Task: estimate the PBEsol result for LaPdCuZn in R3m.
Answer: elastic modulus C13 55.74 GPa, elastic modulus C33 115.2 GPa, elastic modulus C44 24.48 GPa, VRH Poisson's ratio 0.334, isotropic aggregate V_P 3.941 km/s and isotropic aggregate V_S 1.969 km/s

Q: What does PBEsol give for Sc6YGaO12 in R-3 (remark: doubtful)?
A: The hole conductivity effective mass (directional harmonic mean) is 2.767 m0.

Task: estimate the optB86b-vdW result for MoNiGa in Imma.
Answer: DOS within ~0.2 eV of E_F 0.564 states/eV per atom

Q: What does M06 give for ordered ZnS0.8Te0.2 in R3m, rhombohedral?
A: The calculated lowest direct bandgap is 1.648 eV.

Q: What does PET-OMAD-S (machine-learned potential) give for Ag3Ge in Pm-3m?
A: The cell volume per atom is 16.8 Å^3/atom.

Task: estimate the HSE06 result for yttrium rhodium carbide (YRhC2) in Amm2, orthorhombic (+1% [010] uniaxial strain).
Answer: calculated energy band gap 0.00 eV

Task: estimate the r²SCAN result for barium telluride (BaTe3) in P-421m, tetragonal (remark: doubtful).
Answer: static dielectric constant 20.6

Task: estimate the r²SCAN result for CuRh2Pt in I-4m2.
Answer: ab-plane electron-phonon resistivity at 300 K 6.514 μΩ·cm, phonon-limited electrical resistivity ρ_c at 300 K 18.77 μΩ·cm, electron-phonon coupling parameter 0.174 and mean free path of electrons at 300 K 14.41 nm

Task: estimate the HSE06 result for La2CrMoO8 in C2 (+2% uniaxial strain along [001]).
Answer: maximum local spin moment 1.664 μ_B

Task: estimate the PET-OMat-S (machine-learned potential) result for CoCN2 in P63/mmc, hexagonal.
Answer: highest zone-center phonon frequency of the computed cell 1919 cm^-1

Task: estimate the PBEsol result for SnSiGe2 in Pmn21.
Answer: highest zone-center phonon frequency of the computed cell 377.8 cm^-1 and ΔH_mix relative to SnGe (Pmna) and SiGe (Pmna) 36.67 meV/atom

Q: What does HSE06 give for yttrium manganese silicide (YMnSi) in P4/nmm, tetragonal (remark: doubtful)?
A: The formation energy per atom is -0.62 eV/atom.

Q: What does revTPSS give for manganese zinc selenide (MnZn3Se4) in P-43m, cubic?
A: The magnetization M is 0.62 μB per atom.

Q: What does PBEsol give for Ag2GeS3 in Cc, monoclinic (-1% equibiaxial strain in (010)) (remark: without LO-TO splitting)?
A: The highest-frequency Γ mode without LO–TO splitting is 405 cm^-1.

Q: What does MS1 give for Mg3VRh4 intermetallic in P4/mmm, tetragonal?
A: The DOS within ~0.2 eV of E_F is 0.291 states/eV per atom.

Q: What does AM05 give for Co5IrNi3 intermetallic in P31m, trigonal?
A: The magnetization M is 1.10 μB per atom.

Task: estimate the LAK result for lanthanum titanium oxide (LaTiO) in P4/nmm, tetragonal.
Answer: magnetization M 0.32 μB per atom

Q: What does HSE06 give for PtPd2Zn intermetallic in Pmmm, orthorhombic?
A: The cell volume per atom is 14.7 Å^3/atom.

In the lab, SiC (3C, F-43m) shows a smallest direct gap of 6.0 eV (298 K).
Task: estimate the PBE0 result for SiC in P42/mnm, tetragonal.
Answer: calculated lowest direct bandgap 4.589 eV

Task: estimate the PET-OMat-S (machine-learned potential) result for MgZrCd intermetallic in P4/nmm, tetragonal.
Answer: cell volume per atom 22.0 Å^3/atom

Q: What does PBEsol give for CsKLi2Te2 in P-3m1?
A: The θ_D^el is 180.3 K.

Q: What does LDA give for L12 NiPt3 (remark: without LO-TO splitting)?
A: The highest-frequency Γ mode without LO–TO splitting is 218 cm^-1.

Q: What does HSE06+D3(BJ) give for Au2BrI in P-421m (at 1 GPa) (remark: doubtful: the k-points may have missed a band edge, or a crossing of bands)?
A: The calculated energy band gap is 2.43 eV.

Task: estimate the LDA result for yttrium aluminum carbide (Y6Al2C) in Fm-3m, cubic (remark: doubtful: it includes the strain energy of another functional's geometry).
Answer: formation energy per atom -0.33 eV/atom

Task: estimate the r²SCAN result for Ga4PAsSb2 in P-4m2, tetragonal.
Answer: calculated lowest direct bandgap 0.389 eV

Q: What does SevenNet-0 (machine-learned potential) give for hafnium germanide (HfGe2) in P6222, hexagonal (remark: without LO-TO splitting)?
A: The highest-frequency Γ mode without LO–TO splitting is 180 cm^-1.

Experimentally, unstrained ZnSe (zincblende, F-43m) has a band gap of 2.82 eV (direct).
Q: What does WC give for zinc selenide (ZnSe) (-1% equibiaxial strain in (110))?
A: The calculated lowest direct bandgap is 1.137 eV.

Task: estimate the HSE06 result for ZnAlBO4 in I-4, tetragonal.
Answer: calculated lowest direct bandgap 6.348 eV

Q: What does HSE06 give for Hf8CN in Fm-3m?
A: The minimum optical phonon frequency ω_min at the Γ point (imaginary modes negative) is -40.71 cm^-1.

Task: estimate the GFN1-xTB (tight binding) result for zinc-blende GaN in F-43m, cubic ([111] axis strained by +3%, remaining dimensions unchanged).
Answer: E(ε) − E(0) 6.575 meV/atom and uniaxial stress (tension positive) 5.263 GPa

Experimentally, unstrained SrO (NaCl structure, Fm-3m) has a smallest direct gap of 5.79 eV (2 K, at X).
Task: estimate the mTASK result for B1 SrO (+1.2% equibiaxial strain in (110)).
Answer: calculated lowest direct bandgap 5.525 eV

Q: What does PET-MAD-S 1.6 (machine-learned potential) give for GaAg3 in Pm-3m?
A: The formation energy per atom is 0.03 eV/atom.